Compound & Method & Remark & Result \\
\hline
PbS(100) on top of Li3NbO4(100) & r2SCAN+rVV10 with HSE06 band edges & this method missed its lab check & CBM of PbS relative to Li3NbO4 -2.45 eV \\
Ge4As2Te7(0001) on top of Ba4Ta2O9(0001) & r2SCAN+rVV10 with HSE06 band edges & this method missed its lab check & CBM of Ge4As2Te7 relative to Ba4Ta2O9 -4.92 eV \\
TlBiS2(0001) on top of WS2(0001) & r2SCAN+rVV10 with HSE06 band edges & this method missed its lab check & CBM of TlBiS2 relative to WS2 -0.29 eV \\
R-3m GeSb2Te4(0001) on I4/mmm BaO2(001) & r2SCAN+rVV10 with HSE06 band edges & this method missed its lab check & CBM of GeSb2Te4 relative to BaO2 -2.75 eV \\
SnSe2(0001) on top of PbTe(100) & r2SCAN+rVV10 with HSE06 band edges & this method missed its lab check & CBM of SnSe2 relative to PbTe -0.11 eV \\
Rb3AuO(110) on top of BiAlO3(11-20) & r2SCAN+rVV10 with HSE06 band edges & this method missed its lab check & CBM of Rb3AuO relative to BiAlO3 -1.03 eV \\
Cu2CdGeTe4(110) on top of KBiS2(10-14) & r2SCAN+rVV10 with HSE06 band edges & this method missed its lab check & CBM of Cu2CdGeTe4 relative to KBiS2 0.18 eV \\
F-43m AlP(100) on I4mm Pb2ZrTiO6(100) [perovskite (110)] & r2SCAN+rVV10 with HSE06 band edges & this method missed its lab check & CBM of AlP relative to Pb2ZrTiO6 0.41 eV \\
LaCuOSe(102) on top of ZnSb(010) & r2SCAN+rVV10 with HSE06 band edges & this method missed its lab check & CBM of LaCuOSe relative to ZnSb 1.32 eV \\
PbS(100) on top of Sc2O3(100) & r2SCAN+rVV10 with HSE06 band edges & this method missed its lab check & CBM of PbS relative to Sc2O3 -2.48 eV \\
BAs(110) on top of CuRhO2(10-14) & r2SCAN+rVV10 with HSE06 band edges & this method missed its lab check & CBM of BAs relative to CuRhO2 0.20 eV \\
ZnSb(100) on top of Sb2S3(101) & r2SCAN+rVV10 with HSE06 band edges & this method missed its lab check & CBM of ZnSb relative to Sb2S3 0.49 eV \\
CaMoO4(001) on top of Bi2GeTe4(0001) & r2SCAN+rVV10 with HSE06 band edges & this method missed its lab check & CBM of CaMoO4 relative to Bi2GeTe4 1.60 eV \\
C2/c Bi2Se3O10(110) on Pnma CuSbS2(001) & r2SCAN+rVV10 with HSE06 band edges & - & CBM of Bi2Se3O10 relative to CuSbS2 -0.01 eV \\
PbTe(100) on top of Rb2S3(110) & r2SCAN+rVV10 with HSE06 band edges & this method missed its lab check & CBM of PbTe relative to Rb2S3 -1.80 eV \\
AgInS2(101) on top of ZnGeAs2(101), coincidence cell 2 & r2SCAN+rVV10 with dielectric-dependent hybrid r2SCAN band edges & this method missed its lab check & CBM of AgInS2 relative to ZnGeAs2 0.06 eV \\
Fm-3m PbS(100) on P-4m2 AlInAs2(001) [zincblende (100)] & r2SCAN+rVV10 with HSE06 band edges & this method missed its lab check & CBM of PbS relative to AlInAs2 -0.99 eV \\
Cmcm BaZnOS(010) on R-3m KBiS2(10-14) & r2SCAN+rVV10 with HSE06 band edges & this method missed its lab check & CBM of BaZnOS relative to KBiS2 1.28 eV \\
MgGeP2(101) on top of CuGaSe2(101), coincidence cell 2 & HSE06 & this method missed its lab check & CBM of MgGeP2 relative to CuGaSe2 0.30 eV \\
InSb(100) on top of BiF3(010) & r2SCAN+rVV10 with HSE06 band edges & this method missed its lab check & CBM of InSb relative to BiF3 -0.89 eV \\
P4/nmm BiOF(001) on F-43m CuBr(100) & r2SCAN+rVV10 with HSE06 band edges & this method missed its lab check & CBM of BiOF relative to CuBr -0.17 eV \\
BaMoO4(112) on top of BiF3(101) & r2SCAN+rVV10 with HSE06 band edges & this method missed its lab check & CBM of BaMoO4 relative to BiF3 0.74 eV \\
PdSe2(001) on top of Xe(110) & r2SCAN+rVV10 with HSE06 band edges & - & CBM of PdSe2 relative to Xe -3.43 eV \\
P2/c ScNbO4(110) on Fm-3m PbSe(110) & r2SCAN+rVV10 with HSE06 band edges & this method missed its lab check & CBM of ScNbO4 relative to PbSe 1.33 eV \\
Pnma Sb2Se3(101) on P4/nmm PbClF(001) & r2SCAN+rVV10 with HSE06 band edges & this method missed its lab check & CBM of Sb2Se3 relative to PbClF -0.88 eV \\
BaCu2O2(100) on top of GeSb2Te4(0001) & r2SCAN+rVV10 with HSE06 band edges & this method missed its lab check & CBM of BaCu2O2 relative to GeSb2Te4 1.85 eV \\
Bi4Si3O12(100) on top of 4H SiC(11-20) & r2SCAN+rVV10 with HSE06 band edges & this method missed its lab check & CBM of Bi4Si3O12 relative to SiC -0.27 eV \\
SrSiO3(10-1) on top of MgB4(100) & r2SCAN+rVV10 with HSE06 band edges & this method missed its lab check & CBM of SrSiO3 relative to MgB4 0.14 eV \\
CaO2(001) on top of Ca2SiO4(100) & r2SCAN+rVV10 with HSE06 band edges & this method missed its lab check & CBM of CaO2 relative to Ca2SiO4 -0.49 eV \\
PbSe(100) on top of Zr2N2S(0001) & r2SCAN+rVV10 with HSE06 band edges & this method missed its lab check & CBM of PbSe relative to Zr2N2S -0.48 eV \\
Pb2ZrTiO6(110) [perovskite (100)] on top of As2Se3(010) & r2SCAN+rVV10 with HSE06 band edges & this method missed its lab check & CBM of Pb2ZrTiO6 relative to As2Se3 1.22 eV \\
R-3 Ba2BiSbO6(10-14) on F-43m AlSb(110) & r2SCAN+rVV10 with HSE06 band edges & this method missed its lab check & CBM of Ba2BiSbO6 relative to AlSb -0.08 eV \\